DFT results

1. ordered Ag2AuTa0.5Nb0.5Se4 [P-4m2]: PBEsol elastic Debye temperature 160.7 K
2. In2BiTe [R-3m]: r2SCAN elastic Debye temperature 174.5 K
3. PbLaO2Br [I4mm]: PBEsol elastic Debye temperature 210.2 K
4. BaLaZn2In2 [P-3m1]: MACE-MPA-0 (machine-learned potential) elastic Debye temperature 204.0 K
5. Mn2SiSe4 [Cmmm]: HSE06 elastic Debye temperature 310.4 K
6. HfMo3 [P4/mmm]: PBEsol elastic Debye temperature 350.6 K
7. Cs2ZnO2 [Ibam]: PBEsol elastic Debye temperature 136.1 K
8. Sr2InSbO6 [C2/m]: PBEsol elastic Debye temperature 429.8 K